DFT results

With PBE+D4, we obtain for the (10-11) surface of hcp Zn [P63/mmc] (8.3 Å film) a density of states within about 0.4 eV of the Fermi level of 0.277 states/eV per atom.
With GFN1-xTB (tight binding), we obtain for a neutral Pt antisite on the Se site (PtSe) (site 8 of 8) in triclinic ordered PtS$_{0.4}$Se$_{1.6}$ [P1] (30-atom cell) a density of states within about 0.4 eV of the Fermi level of 0.297 states/eV per atom.
With LDA, we obtain for B substituting for C (site 5 of 5) in Ta2Si3C5 [P3m1] (20% B) (remark: doubtful) a density of states within about 0.4 eV of the Fermi level of 0.280 states/eV per atom.
Calculations on a neutral missing Zr atom (VZr) (site 1 of 2) in monoclinic ordered Hf$_{0.25}$Zr$_{0.5}$Ti$_{0.25}$Si [Pm] (32-atom cell) with r2SCAN yield a density of states within about 0.4 eV of the Fermi level of 0.400 states/eV per atom.
With LDA, we obtain for C substituting for B (site 1 of 4) in Fe3NiB4 [Pm] (25% C) a density of states within about 0.4 eV of the Fermi level of 0.706 states/eV per atom, a spin polarisation near the Fermi level of -31.35 %, a net spin moment of the cell of 1.73 μB and a largest spin moment on one atom of 0.674 μB.
Calculations on Ba3Al2Si2 [Immm] with LDA yield a density of states within about 0.4 eV of the Fermi level of 0.545 states/eV per atom.
With PBE, we obtain for a neutral missing C atom (VC) in hexagonal SiC [P6$_{3}$/mmc] (48-atom cell) (remark: doubtful) a density of states within about 0.4 eV of the Fermi level of 0.052 states/eV per atom.
Calculations on monoclinic Cr$_{2}$Mo$_{2}$FeCoB$_{4}$ [P2/m] with PBE yield a density of states within about 0.4 eV of the Fermi level of 0.784 states/eV per atom, a spin polarisation near the Fermi level of -1.79 %, a largest spin moment on one atom of 1.728 μB and an energy of mixing from Mo4FeCoB4 and Cr4FeCoB4 in the P4/m structure of 27.44 meV/atom.
Calculations on a neutral N interstitial in NbC [I4/mmm] (under +1.6% of biaxial strain in the (001) plane, 32-atom cell) with PBE yield a density of states within about 0.4 eV of the Fermi level of 0.338 states/eV per atom.
With revTPSS, we obtain for Si2GeC [P-4m2] a density of states within about 0.4 eV of the Fermi level of 0.201 states/eV per atom.
Calculations on trigonal TaNbN [P31m] with LDA yield a density of states within about 0.4 eV of the Fermi level of 0.403 states/eV per atom.
With PBEsol, we obtain for tetragonal Rb$_{2}$PdAgF$_{6}$ [I4/mmm] a density of states within about 0.4 eV of the Fermi level of 0.286 states/eV per atom.
Calculations on a Ge substitutional on Si (GeSi) in tetragonal LaCu$_{2}$Si$_{2}$ [I4/mmm] (1 in 10) with revPBE+D3(BJ) yield a density of states within about 0.4 eV of the Fermi level of 0.260 states/eV per atom.
Calculations on rhombohedral Ti$_{2}$CN [R-3m] with vdW-DF2 yield a density of states within about 0.4 eV of the Fermi level of 0.324 states/eV per atom.
With r2SCAN, we obtain for a neutral Ta interstitial in TaWMoP3 [P3m1] (24-atom cell) a density of states within about 0.4 eV of the Fermi level of 0.427 states/eV per atom.
Calculations on Sb substituting for Sn in TaSnS3Se [Pm] (1 in 4) with r2SCAN+rVV10 yield a density of states within about 0.4 eV of the Fermi level of 0.273 states/eV per atom.
Calculations on monoclinic ZrMoTe$_{4}$ [P2$_{1}$/m] with PBEsol yield a density of states within about 0.4 eV of the Fermi level of 0.457 states/eV per atom.
With r2SCAN+rVV10, we obtain for monoclinic SnPbSi$_{6}$C$_{4}$Ge$_{4}$ [Pm] a density of states within about 0.4 eV of the Fermi level of 0.260 states/eV per atom.
With PBEsol, we obtain for a Sn substitutional on Mo (SnMo) (site 1 of 2) in hexagonal ordered Mo$_{0.5}$W$_{0.5}$N [P-6m2] (16.7% Sn) a density of states within about 0.4 eV of the Fermi level of 0.465 states/eV per atom.
Calculations on a Re substitutional on W (ReW) in tetragonal WPt$_{3}$ [I4/mmm] (11.1% Re) with PBE yield a density of states within about 0.4 eV of the Fermi level of 0.703 states/eV per atom.
With r2SCAN, we obtain for CuZnS4 [P21/c] a density of states within about 0.4 eV of the Fermi level of 0.335 states/eV per atom.
With r2SCAN, we obtain for δ-TiN a density of states within about 0.4 eV of the Fermi level of 0.418 states/eV per atom.
With LAK, we obtain for hexagonal HfMoN$_{2}$ [P-6m2] a density of states within about 0.4 eV of the Fermi level of 0.238 states/eV per atom.
Calculations on Cu substituting for Au (9-fold site) in RbAu4In6 [P-6m2] (12.5% Cu) with r2SCAN yield a density of states within about 0.4 eV of the Fermi level of 0.317 states/eV per atom.
With PBEsol, we obtain for a neutral missing B atom (VB) in β-MoB [Cmcm] (28-atom cell) a density of states within about 0.4 eV of the Fermi level of 0.429 states/eV per atom.
Calculations on tetragonal Mn$_{3}$CuAs$_{2}$ [P4mm] with LDA yield a density of states within about 0.4 eV of the Fermi level of 0.709 states/eV per atom, a spin polarisation near the Fermi level of -26.17 % and a largest spin moment on one atom of 2.838 μB.
Calculations on a Cd substitutional on Na (CdNa) in tetragonal NaFeAs [P4/nmm] (1 in 8) with TPSS yield a density of states within about 0.4 eV of the Fermi level of 0.620 states/eV per atom, a net spin moment of the cell of 0.000 μB and a largest spin moment on one atom of 2.013 μB.
Calculations on N substituting for O (next to 2 Ru) in LaSbRu2O6 [R3] (8.33% N) with PBEsol (remark: doubtful: the average over energy may be far from the value at the Fermi level itself, and can even change the other way) yield a density of states within about 0.4 eV of the Fermi level of 0.379 states/eV per atom.
With LDA, we obtain for an Al substitutional on Ir (AlIr) in pyrite-type IrO$_{2}$ (25% Al) a density of states within about 0.4 eV of the Fermi level of 0.539 states/eV per atom.
With PBE, we obtain for a neutral Nb antisite on the Al site (NbAl) in cubic NbRu$_{2}$Al [Fm-3m] (32-atom cell) (remark: doubtful) a density of states within about 0.4 eV of the Fermi level of 0.264 states/eV per atom.
Calculations on a neutral Te antisite on the S site (TeS) (site 3 of 3) in trigonal ordered NbS$_{1.5}$Te$_{0.5}$ [P3m1] (24-atom cell) with optB88-vdW yield a density of states within about 0.4 eV of the Fermi level of 0.705 states/eV per atom.
With PBEsol, we obtain for a neutral missing Sb atom (VSb) in cubic Mo$_{6}$GaSb [Pm-3] (32-atom cell) a density of states within about 0.4 eV of the Fermi level of 0.520 states/eV per atom.